| compound | symmetry | case | functional | remark | result |
|---|---|---|---|---|---|
| half-Heusler TaPtGa | - | uniaxially strained by -1% along [110] | GGA-PBEsol | - | calculated band gap E$_{g}$ 0.9 eV |
| MgYAgCu | F-43m | - | LAK | - | density of states N(E) averaged over approximately E$_{F}$ ± 0.2 eV 0.723 states/eV per atom; avg. Fermi velocity v$_{F}$ 5.088 10⁵ m/s |
| Y-Ti-Cu compound YTiCu | P4/nmm | - | r2SCAN meta-GGA | - | formation enthalpy -0.1 eV/atom |
| ordered TiS$_{1.5}$Se$_{0.5}$ | Pm | - | HSE06 hybrid DFT | doubtful: it includes the strain energy of another functional's geometry | formation enthalpy -1.4 eV/atom |
| Zr2TiAuN | P4/mmm | - | r2SCAN meta-GGA | - | mean atomic volume 16 Å³ per atom |
| AlBN2 | P-4m2 | - | PET-OMAD-S (machine-learned potential) | - | mean atomic volume 8 Å³ per atom |
| Ge5Si2C | Cmm2 | at 4 GPa | SCAN+rVV10 | - | density of states N(E) averaged over approximately E$_{F}$ ± 0.2 eV 0.051 states/eV per atom |
| GaAl3As2BiSb | Cm | - | r²SCAN50 | - | calculated band gap E$_{g}$ 2.9 eV |
| Ir3Ni2 | C2/m | - | r2SCAN meta-GGA | without LO-TO splitting | ω$_{max}$(Γ) 240 cm^-1 |
| ScInSb$_{2}$Te$_{6}$ | R3m | cell parameters taken from ScBiSb$_{2}$Te$_{6}$ | optB86b-vdW | - | density of states N(E) averaged over approximately E$_{F}$ ± 0.2 eV 0.207 states/eV per atom |
| MgZn5S3Se3 | P3m1 | - | GGA-PBEsol | - | formation enthalpy -0.8 eV/atom |
| Cu$_{2}$CdHfSe$_{2}$Te$_{2}$ | Fmm2 | - | GLLB-SC | - | calculated direct gap E$_{g}$,dir 1.695 eV |
| CsCO$_{3}$ | R$\bar{3}$c | - | GGA-PBEsol | - | bulk modulus K 13 GPa |
| tantalum niobium boride Ta$_{2}$NbB$_{4}$ | Immm | cell parameters taken from Ta$_{2}$VB$_{4}$ | r2SCAN meta-GGA | - | mean nearest-neighbour (NN) spacing 2.034 Å; average Nb-site bond length (12 nearest neighbors) 2.418 Å |
| calcium cadmium silver sulfide CaCdAg$_{4}$S$_{4}$ | C2/m | - | MS-B86bl | - | formation enthalpy -0.4 eV/atom |
| Be$_{2}$Hg$_{2}$STe$_{3}$ | Pmm2 | biaxially strained by -1% in the (001) plane | r2SCAN meta-GGA | - | mean atomic volume 26 Å³ per atom |